First-principles data

Within HSE06, Cs₃MnF₇ (No. 127) (anion: F) is found to have a hydrolysis reaction energy ΔE for HF generation of -0.60 eV per H₂O.